| crystal | space group | system | functional | remark | highest-frequency Γ mode without LO–TO splitting [cm-1] |
|---|---|---|---|---|---|
| hexagonal intermetallic PtNi7 | P-6m2, #187 | - | PET-OMat-S (machine-learned potential) | without LO-TO splitting | 277 |
| orthorhombic B5P2AsSb2 | Imm2, #44 | - | PET-OMAD-S (machine-learned potential) | without LO-TO splitting | 712 |
| Sr2In | P-62m | - | DFT-PBEsol | without LO-TO splitting | 119 |
| monoclinic intermetallic PtCoGa | C2/m, #12 | - | MACE-MPA-0 (machine-learned potential) | without LO-TO splitting | 186 |
| tetragonal In2BiAs (indium bismuth arsenide) | P-4m2, #115 | - | PBEsol+D3 | without LO-TO splitting | 199 |
| tetragonal ThFe2Si2 (thorium iron silicide) | I4/mmm, #139 | -3.6% strain along [100], no Poisson relaxation | PET-OMat-S (machine-learned potential) | without LO-TO splitting | 441 |
| tetragonal MgAu2SnSe4 (magnesium gold tin selenide) | I-4, #82 | - | PET-MAD-S 1.6 (machine-learned potential) | without LO-TO splitting | 278 |
| orthorhombic Ba3O (barium oxide) | Cmme, #67 | - | DFT-PBEsol | without LO-TO splitting | 405 |
| Ta2Ru2Al | P4/mbm | - | MACE-MPA-0 (machine-learned potential) | without LO-TO splitting | 224 |
| rhombohedral AlZnPSe | R3m, #160 | - | DFT-PBEsol | without LO-TO splitting | 434 |
| C15H10O2 | P-1 | at 0.5 GPa | rVV10 | doubtful: the cell isn't fully relaxed; without LO-TO splitting | 3151 |
| cubic Ir3Ge (iridium germanide) | Pm-3m, #221 | - | rVV10 | without LO-TO splitting | 178 |
| tetragonal intermetallic Co2Pt4AuCu | P4mm, #99 | - | EAM (force field) | without LO-TO splitting | 241 |
| trigonal MgHg2SSe2 | P-3m1, #164 | - | DFT-PBEsol | without LO-TO splitting | 252 |
| tetragonal intermetallic Eu3Mg4Y | P4/mmm, #123 | - | DFT (r2SCAN) | without LO-TO splitting | 207 |
| monoclinic Zn4Sn3SeTe6 | C2/m, #12 | - | PET-OMat-S (machine-learned potential) | without LO-TO splitting | 158 |
| monoclinic intermetallic Ta4Pd3Au | Pm, #6 | - | MACE-MPA-0 (machine-learned potential) | without LO-TO splitting | 177 |
| Cs2KRhCl6 | Fm-3m | - | PET-OMat-S (machine-learned potential) | without LO-TO splitting | 302 |
| rhombohedral In2Al5As6Bi | R3m, #160 | - | MACE-MPA-0 (machine-learned potential) | without LO-TO splitting | 351 |
| tetragonal intermetallic Mg2Pt9Ru | P4/mmm, #123 | - | DFT-PBEsol | without LO-TO splitting | 294 |
| tetragonal intermetallic Mn4AgAl5 | P4/mmm, #123 | - | PET-OMat-S (machine-learned potential) | without LO-TO splitting | 327 |
| cubic intermetallic NbRh2Al | Fm-3m, #225 | - | PET-OMAD-S (machine-learned potential) | without LO-TO splitting | 273 |
| tetragonal intermetallic Pd5Co2Sn | I4/mmm, #139 | - | DFT-PBEsol | without LO-TO splitting | 239 |
| orthorhombic intermetallic IrAu5 | Cmmm, #65 | - | SevenNet-0 (machine-learned potential) | without LO-TO splitting | 120 |
| monoclinic PbGe5 (lead germanide) | P21/m, #11 | - | MACE-MPA-0 (machine-learned potential) | without LO-TO splitting | 249 |
| tetragonal NbSbTe | P4/nmm, #129 | - | DFT-PBEsol | without LO-TO splitting | 206 |
| monoclinic KInS2 (potassium indium sulfide) | C2, #5 | - | PET-MAD-S 1.6 (machine-learned potential) | without LO-TO splitting | 352 |
| ZrPtSi | P-62m | - | DFT-PBEsol | without LO-TO splitting | 369 |
| hexagonal intermetallic Hf3Co2Ni3 | P-62m, #189 | - | SevenNet-0 (machine-learned potential) | doubtful: it relaxed to a cell whose proportions differ from the given one's by over 8%; without LO-TO splitting | 260 |
| tetragonal Ba4Ge (barium germanide) | I4/m, #87 | - | DFT-PBEsol | without LO-TO splitting | 129 |
| tetragonal BaSrTiS4 (barium strontium titanium sulfide) | I4mm, #107 | - | SevenNet-l3i5 (machine-learned potential) | without LO-TO splitting | 310 |
| orthorhombic intermetallic Ca2PtAu | Amm2, #38 | uniaxially strained by -1.2% along [100] | CHGNet 0.3.0 (machine-learned potential) | without LO-TO splitting | 153 |